Simulation summary

According to DFT-r2SCAN, an O atom (of a hydroxyl; neighbours Zn at 1.95 Å (which has 4 O), Zn at 2.17 Å (4 O), In at 2.27 Å (6 O); H at 0.972 Å; 0.97 Å from the defect) at interstitial H (charge -1; as a hydroxyl; nearest metals Zn at 2.3 Å, In at 2.4 Å, Zn at 2.4 Å, Zn at 2.5 Å and Zn at 2.8 Å) in amorphous form of InGaZnO4 (remark: such values missed their lab check; a learned potential made the glass; it may ionize in a larger cell; metals trap two of the electrons, and in HSE06 such forms are almost never as stable as charge +1; includes a lasting rearrangement of the glass) has a NQCC C_Q for ¹⁷O of -5.32 MHz and an electric field gradient asymmetry parameter of 0.36.